How well do first-principles methods describe keithconnite (Pd20Te7)?

Lattice constant a: calculated: r2SCAN meta-GGA 11.94 Å; GGA-PBEsol 11.81 Å | experiment: 11.45 Å (keithconnite, trigonal)
Lattice constant c: calculated: GGA-PBEsol 11.17 Å; r2SCAN meta-GGA 11.28 Å | experiment: 11.4 Å (keithconnite, trigonal); 11.172 Å (rhombohedral, Pd20Sb7 type)